Computed values

formula & symmetry & case & theory & remark & result \\
\hline
TiIn₃O₆ & R3, #146 & - & r2SCAN meta-GGA & - & average DOS within approximately ±0.2 eV of the Fermi level 0.288 states/eV per atom; spin polarization near the Fermi level 67.90 %; maximum spin magnetic moment on a single atom 0.452 Bohr magnetons \\
Sn3Si5 & R3m & - & MACE-MPA-0 (machine-learned potential) & without LO-TO splitting & highest phonon wavenumber at q = 0 (without LO–TO splitting) 408 cm⁻¹ \\
CsCl-type TiCu & - & started as CsCl type & DFT (PBEsol) & - & avg. Fermi velocity v_F 1.915 10⁵ m/s; maximum spin magnetic moment on a single atom 0.000 Bohr magnetons \\
W4S3Se5 & P3m1 & P3m1 order with 30% unlike pairs & HSEsol & - & computed bandgap energy 1.17 eV \\